Calculated properties

Compound, Functional, Remark, Result, lab value
cubic AlAs(100)/orthorhombic SrBi₂Ta₂O₉(100) stack, r²SCAN+rVV10 with HSE06 band edges, -, valence band lineup (AlAs measured from SrBi₂Ta₂O₉) 2.62 eV; conduction band lineup (AlAs measured from SrBi₂Ta₂O₉) 0.87 eV, -
cubic ZnSe(110)/tetragonal InGaAs₂(112) [zincblende (110)] stack, r²SCAN+rVV10 with dielectric-dependent hybrid r²SCAN band edges, not checked against measurements, valence band lineup (ZnSe measured from InGaAs₂) -1.14 eV; conduction band lineup (ZnSe measured from InGaAs₂) 1.02 eV, -
cubic AgBr(100)/orthorhombic In₄Se₃(010) stack, r²SCAN+rVV10 with HSE06 band edges, -, valence band lineup (AgBr measured from In₄Se₃) -0.92 eV; conduction band lineup (AgBr measured from In₄Se₃) 0.41 eV, -
rhombohedral KErTe₂(101̄4)/tetragonal AlGaAs₂(112) [zincblende (110)] stack, r²SCAN+rVV10 with HSE06 band edges, 4f levels left out, valence band lineup (KErTe₂ measured from AlGaAs₂) 0.04 eV; conduction band lineup (KErTe₂ measured from AlGaAs₂) -0.06 eV, -
monoclinic Y₂GeO₅(101̄)/orthorhombic Ba₂ZnAs₂(010) stack, r²SCAN+rVV10 with HSE06 band edges, -, valence band lineup (Y₂GeO₅ measured from Ba₂ZnAs₂) -4.04 eV; conduction band lineup (Y₂GeO₅ measured from Ba₂ZnAs₂) 0.71 eV, -
cubic BeSe(110)/orthorhombic Bi₂SiO₅(100) stack, r²SCAN+rVV10 with HSE06 band edges, -, valence band lineup (BeSe measured from Bi₂SiO₅) 1.31 eV, -
orthorhombic GeF₂(011)/cubic RbHgF₃(100) stack, r²SCAN+rVV10 with HSE06 band edges, -, valence band lineup (GeF₂ measured from RbHgF₃) -0.43 eV; conduction band lineup (GeF₂ measured from RbHgF₃) 2.48 eV, -
cubic MgSc₂S₄(100)/tetragonal Cu₂CdSnS₄(001) stack, r²SCAN+rVV10 with HSE06 band edges, -, valence band lineup (MgSc₂S₄ measured from Cu₂CdSnS₄) -1.71 eV; conduction band lineup (MgSc₂S₄ measured from Cu₂CdSnS₄) -0.17 eV, -
trigonal HfS₂(0001)/TiO₂(101) (I4₁/amd) stack, r²SCAN+rVV10 with HSE06 band edges, -, valence band lineup (HfS₂ measured from TiO₂) 1.61 eV; conduction band lineup (HfS₂ measured from TiO₂) -0.13 eV, -
"cubic CuCl(100)/cubic GaP(100) stack, lattice match 2", r²SCAN+rVV10 with dielectric-dependent hybrid r²SCAN band edges, this method missed its lab check, valence band lineup (CuCl measured from GaP) -0.16 eV; conduction band lineup (CuCl measured from GaP) 0.58 eV, -
orthorhombic Sr₂In₂O₅(100)/monoclinic Al₂O₃(100) stack, r²SCAN+rVV10 with HSE06 band edges, -, valence band lineup (Sr₂In₂O₅ measured from Al₂O₃) 1.27 eV; conduction band lineup (Sr₂In₂O₅ measured from Al₂O₃) -3.07 eV, -
cubic Cu₃VSe₄(110)/cubic Y₂O₃(110) stack, r²SCAN+rVV10 with HSE06 band edges, -, valence band lineup (Cu₃VSe₄ measured from Y₂O₃) 2.25 eV; conduction band lineup (Cu₃VSe₄ measured from Y₂O₃) -1.73 eV, -
"cubic ZnTe(100)/cubic InAs(100) stack, lattice match 3", r²SCAN+rVV10 with dielectric-dependent hybrid r²SCAN band edges, -, valence band lineup (ZnTe measured from InAs) 0.04 eV, -
Fm-3m Cs2PtCl6(111) on P63/mmc InSe(0001), r²SCAN+rVV10 with HSE06 band edges, -, valence band lineup (Cs₂PtCl₆ measured from InSe) -1.84 eV; conduction band lineup (Cs₂PtCl₆ measured from InSe) 0.20 eV, -
cubic YPtSb(100)/cubic Mg₃NF₃(100) stack, r²SCAN+rVV10 with HSE06 band edges, -, valence band lineup (YPtSb measured from Mg₃NF₃) 3.22 eV; conduction band lineup (YPtSb measured from Mg₃NF₃) -1.62 eV, -
Ima2 Ca2Ga2O5(010) on F-43m ZnS(110), r²SCAN+rVV10 with HSE06 band edges, -, valence band lineup (Ca₂Ga₂O₅ measured from ZnS) -1.14 eV; conduction band lineup (Ca₂Ga₂O₅ measured from ZnS) -0.54 eV, -
orthorhombic Ag₂O₃(010)/cubic BN(110) stack, r²SCAN+rVV10 with HSE06 band edges, -, valence band lineup (Ag₂O₃ measured from BN) 0.07 eV; conduction band lineup (Ag₂O₃ measured from BN) -4.02 eV, -
monoclinic B₄C(010)/tetragonal CuPN₂(101) stack, r²SCAN+rVV10 with HSE06 band edges, -, valence band lineup (B₄C measured from CuPN₂) -0.10 eV; conduction band lineup (B₄C measured from CuPN₂) 0.39 eV, -
tetragonal MgF₂(101)/orthorhombic AlInN₂(110) [wurtzite (10-10)] stack, r²SCAN+rVV10 with HSE06 band edges, -, valence band lineup (MgF₂ measured from AlInN₂) -4.56 eV; conduction band lineup (MgF₂ measured from AlInN₂) 2.56 eV, -
hexagonal LiO(101̄0)/monoclinic SrNb₂O₆(011) stack, r²SCAN+rVV10 with HSE06 band edges, -, valence band lineup (LiO measured from SrNb₂O₆) 1.05 eV; conduction band lineup (LiO measured from SrNb₂O₆) 0.90 eV, -
"tetragonal InGaSb₂(001) [zincblende (100)]/cubic AlSb(100) stack, lattice match 2", r²SCAN+rVV10, not checked against measurements, valence band lineup (InGaSb₂ measured from AlSb) 0.53 eV; conduction band lineup (InGaSb₂ measured from AlSb) -0.87 eV, -
SiC(110) (F4̄3m)/cubic GaN(110) stack, r²SCAN+rVV10, -, valence band lineup (SiC measured from GaN) 0.57 eV, "the interface of SiC with GaN: valence band offset 1.02 eV (in size, on 6H-SiC, type-II)"
tetragonal Ba₂ZrO₄(001)/tetragonal AlInP₂(100) [zincblende (110)] stack, r²SCAN+rVV10 with HSE06 band edges, -, valence band lineup (Ba₂ZrO₄ measured from AlInP₂) -1.29 eV; conduction band lineup (Ba₂ZrO₄ measured from AlInP₂) 1.13 eV, -
orthorhombic BiGaO₃(001)/rhombohedral Ga₂O₃(011̄2) stack, r²SCAN+rVV10 with HSE06 band edges, -, valence band lineup (BiGaO₃ measured from Ga₂O₃) 2.54 eV; conduction band lineup (BiGaO₃ measured from Ga₂O₃) 0.85 eV, -
orthorhombic AlGaN₂(010) [wurtzite (10-10)]/tetragonal MnF₂(100) stack, r²SCAN+rVV10 with HSE06 band edges, -, valence band lineup (AlGaN₂ measured from MnF₂) -0.44 eV; conduction band lineup (AlGaN₂ measured from MnF₂) -0.87 eV, -
tetragonal CuBSe₂(103)/orthorhombic RuAs₂(001) stack, r²SCAN+rVV10 with HSE06 band edges, -, valence band lineup (CuBSe₂ measured from RuAs₂) -0.28 eV; conduction band lineup (CuBSe₂ measured from RuAs₂) 1.07 eV, -
cubic SrS(100)/orthorhombic PdSe₂(001) stack, r²SCAN+rVV10 with HSE06 band edges, -, valence band lineup (SrS measured from PdSe₂) -0.30 eV, -
cubic CdS(110)/orthorhombic YScO₃(001) stack, r²SCAN+rVV10 with HSE06 band edges, -, valence band lineup (CdS measured from YScO₃) 0.64 eV; conduction band lineup (CdS measured from YScO₃) -3.55 eV, -
orthorhombic Ag₂O₃(110)/tetragonal AgYTe₂(101) stack, r²SCAN+rVV10 with HSE06 band edges, -, valence band lineup (Ag₂O₃ measured from AgYTe₂) -1.14 eV; conduction band lineup (Ag₂O₃ measured from AgYTe₂) -0.88 eV, -
I41/amd CaCrO4(100) on P-3m1 HfS2(0001), r²SCAN+rVV10 with HSE06 band edges, -, valence band lineup (CaCrO₄ measured from HfS₂) -1.52 eV; conduction band lineup (CaCrO₄ measured from HfS₂) 0.19 eV, -
F-43m BAs(110) on Cmce KO(110), r²SCAN+rVV10 with HSE06 band edges, -, valence band lineup (BAs measured from KO) 0.37 eV; conduction band lineup (BAs measured from KO) -2.11 eV, -
tetragonal AlGaAs₂(100) [zincblende (110)]/tetragonal AgInS₂(110) stack, r²SCAN+rVV10 with HSE06 band edges, not checked against measurements, valence band lineup (AlGaAs₂ measured from AgInS₂) 0.79 eV; conduction band lineup (AlGaAs₂ measured from AgInS₂) 1.09 eV, -